Compound; Symmetry; Theory; Remark; Formation enthalpy [eV per atom]
ordered RuAs₁.₅P₀.₅; Pm; vdW-DF3-opt2; -; -0.41
ordered W₀.₂₅Mo₀.₇₅S₀.₅Se₁.₅; P6̄m2; rev-vdW-DF2; -; -0.73
ordered Hf₀.₇₅Zr₀.₂₅Fe₂; R3m; HSE; doubtful: it includes the strain energy of another functional's geometry; -0.15
CdCu₂GeTe₄; I4̄2m; SOGGA; -; -0.10
ordered TlLiSe₀.₅Te₀.₅; P4mm; GGA-PBEsol; -; -0.68
Zr₂HfSiC₄; P3m1; r²SCAN; -; -0.34
ordered KAlS₁.₅Te₀.₅; C2; PBEsol+D3(BJ); doubtful: it includes the strain energy of another functional's geometry; -1.17
Zn₄CdMgSe₆; Cm; r²SCAN; -; -0.93